Simulation summary

Formula  Space group  Theory  Result
MoRhCu  Imm2  r²SCAN  mean Bader charge on molybdenum atoms 0.73 e; mean Bader charge on rhodium atoms -0.61 e; mean Bader charge on copper atoms -0.11 e
Ga3Ag2Mg  Pmc21  r²SCAN  mean Bader charge on magnesium atoms 1.56 e; mean Bader charge on silver atoms -0.41 e; mean Bader charge on gallium atoms -0.25 e
TlBS2  R-3m  r²SCAN  mean Bader charge on thallium atoms 0.62 e; mean Bader charge on boron atoms 1.63 e; mean Bader charge on sulfur atoms -1.13 e
Tl3TeBr7  Cm  r2SCAN+rVV10  mean Bader charge on thallium atoms 0.70 e; mean Bader charge on tellurium atoms 1.43 e; mean Bader charge on bromine atoms -0.50 e
Sc4GaTe2Se  P2/m  r²SCAN  mean Bader charge on scandium atoms 1.56 e; mean Bader charge on gallium atoms -1.99 e; mean Bader charge on tellurium atoms -1.36 e; mean Bader charge on selenium atoms -1.52 e
Sr2GaTcO6  Fm-3m  r²SCAN  mean Bader charge on strontium atoms 1.64 e; mean Bader charge on gallium atoms 2.06 e; mean Bader charge on technetium atoms 2.32 e; mean Bader charge on oxygen atoms -1.27 e
PaLiRb2Te4  P2/m  r2SCAN+rVV10  mean Bader charge on rubidium atoms 0.77 e; mean Bader charge on lithium atoms 0.91 e; mean Bader charge on protactinium atoms 1.93 e; mean Bader charge on tellurium atoms -1.10 e
InTlK2Te4  I-42m  r2SCAN+rVV10  mean Bader charge on potassium atoms 0.80 e; mean Bader charge on thallium atoms 0.46 e; mean Bader charge on indium atoms 0.82 e; mean Bader charge on tellurium atoms -0.72 e
Ga3Ni5Ge2  Cmcm  r²SCAN  mean Bader charge on nickel atoms -0.26 e; mean Bader charge on gallium atoms 0.37 e; mean Bader charge on germanium atoms 0.11 e
Cu7La3Si4  C2/m  r²SCAN  mean Bader charge on lanthanum atoms 1.46 e; mean Bader charge on copper atoms -0.27 e; mean Bader charge on silicon atoms -0.63 e
Pb2HIO6  P1  r²SCAN  mean Bader charge on lead atoms 1.47 e; mean Bader charge on hydrogen atoms 0.61 e; mean Bader charge on iodine atoms 3.54 e; mean Bader charge on oxygen atoms -1.18 e
Co3Ir  Pm-3m  r²SCAN  mean Bader charge on cobalt atoms 0.29 e; mean Bader charge on iridium atoms -0.86 e
MgSi16O32  P2/m  r²SCAN  mean Bader charge on magnesium atoms 0.21 e; mean Bader charge on silicon atoms 3.37 e; mean Bader charge on oxygen atoms -1.69 e
Rh5La2C3  P4/mbm  r²SCAN  mean Bader charge on lanthanum atoms 1.67 e; mean Bader charge on rhodium atoms -0.23 e; mean Bader charge on carbon atoms -0.73 e
LaMnC  P4/nmm  r2SCAN+rVV10  mean Bader charge on lanthanum atoms 0.96 e; mean Bader charge on manganese atoms 0.70 e; mean Bader charge on carbon atoms -1.65 e
Sc3SbSe2  C2/c  r²SCAN  mean Bader charge on scandium atoms 1.59 e; mean Bader charge on antimony atoms -1.69 e; mean Bader charge on selenium atoms -1.54 e